Simulation summary

defect chalcopyrite cadmium gallium selenide by DFT (r2SCAN) → net spin moment 0.00 μB/atom
Cu1 Ni2 O3 [C2/m, no. 12] by DFT (r2SCAN) → E_form -0.99 eV atom⁻¹